Simulation summary

[PBEsol] Al3Lu (No. 221), interstitial oxygen next to a lutetium vacancy (remark: not checked against measurements): formation energy relative to the most stable O site in the extreme Al-rich limit, where a native defect has zero formation energy = 0.00 eV, formation energy relative to the most stable O site in the extreme Lu-rich limit, where a native defect has zero formation energy = 2.68 eV, formation energy relative to the most stable O site, at the midpoint of the chemical potential range = 1.29 eV
[r2SCAN] Al8Mo3 (No. 12), interstitial oxygen next to a molybdenum vacancy, vacant Mo 2a site, cell choice with β = 101° (remark: not checked against measurements): formation energy relative to the most stable O site in the extreme Al-rich limit, where a native defect has zero formation energy = 0.00 eV, formation energy relative to the most stable O site in the extreme Mo-rich limit, where a native defect has zero formation energy = 1.26 eV, formation energy relative to the most stable O site, at the midpoint of the chemical potential range = 0.00 eV
[r2SCAN] Al3Sc (No. 221), interstitial oxygen next to an aluminum vacancy, in a hole beside the vacant site (remark: not checked against measurements): formation energy relative to the most stable O site in the extreme Al-rich limit, where a native defect has zero formation energy = 1.51 eV, formation energy relative to the most stable O site in the extreme Sc-rich limit, where a native defect has zero formation energy = 0.43 eV, formation energy relative to the most stable O site, at the midpoint of the chemical potential range = 0.86 eV